At the r²SCAN level, a neutral Si vacancy (VSi) (next to 8 Nb and 2 Si) in Nb6Si5 (space group C2/c) (Si-rich environment, 44 atoms per supercell) shows a defect formation energy of 2.78 eV.
According to r2SCAN+SOC, neutral B at an interstitial site (B_i) in Y3Cu2Ga7 (space group R-3m) (48-atom supercell, elemental reference states) (remark: doubtful: it includes the strain energy of another functional's geometry) has a defect formation energy of 2.16 eV.
According to PBEsol, a neutral Pb vacancy (VPb) (site 1 of 2) in Mg2Pb2SnS5 (space group R3m) (30-atom supercell, elemental reference states) has a defect formation energy of 1.29 eV.
At the PBEsol level, a neutral Ti vacancy (VTi) (site 1 of 2) in Ti3Ta2NbRu6 (space group I4/mmm) (24-atom supercell, elemental reference states) shows a defect formation energy of 1.98 eV.
According to r2SCAN+rVV10, a neutral Ni-on-Ti antisite in BaTiNiAs2 (space group I-4m2) (25-atom cell, from the pure elements) has a defect formation energy of 2.03 eV.
At the PET-OMat-S (machine-learned potential) level, a neutral Si antisite on the Co site (SiCo) in ThCr2Si2-type SrCo2Si2 (25-atom supercell, elemental reference states) shows a defect formation energy of 1.30 eV.
According to HSE06, neutral H at an interstitial site (H_i) in ordered In0.75Ga0.25N (space group I-42m) (32-atom supercell, elemental reference states) (remark: doubtful: it includes the strain energy of another functional's geometry) has a defect formation energy of 1.22 eV.
According to r²SCAN, neutral Y on the Mn site in YMnSi (space group Pnma) (pure-element reservoirs, 24-atom supercell) has a defect formation energy of 1.05 eV.
At the vdW-DF3-opt1 level, a neutral B vacancy (Vac_B) in NbVB (space group I4/mmm) (30-atom supercell, elemental reference states) (remark: doubtful: it includes the strain energy of another functional's geometry) shows a defect formation energy of 3.35 eV.
At the HSE06 level, a neutral Ti interstitial in Ti10Ga3As3 (space group P-62m) (48-atom cell, from the pure elements) (remark: doubtful: it includes the strain energy of another functional's geometry) shows a defect formation energy of 3.01 eV.
According to PBEsol, a neutral Ag-on-S antisite (site 4 of 4) in AgS2 (space group Cc) (36-atom cell, S-rich) has a defect formation energy of 1.47 eV.
At the HSE06+D3(BJ) level, a neutral S vacancy (VS) (site 1 of 3) in CaBiBS4 (space group P-1) (28-atom supercell, elemental reference states) (remark: doubtful: it includes the strain energy of another functional's geometry) shows a defect formation energy of 3.68 eV.
According to HSE06, a neutral H interstitial in Ta2V2CN3 (space group P3m1) (32-atom cell, from the pure elements) (remark: doubtful: it includes the strain energy of another functional's geometry) has a defect formation energy of -0.42 eV.
At the PBEsol level, a neutral Sn vacancy (VSn) in CaSn2Sb (space group P4/mmm) (32-atom supercell, elemental reference states) shows a defect formation energy of 0.46 eV.
At the r²SCAN level, a neutral Si-on-Mg antisite in MgCu2SiS2Se2 (space group C2) (32-atom cell, from the pure elements) shows a defect formation energy of 4.22 eV.
According to PBEsol, a neutral Li interstitial in Pb5S2Se2Te (space group Cm) (30-atom cell, from the pure elements) has a defect formation energy of -0.46 eV.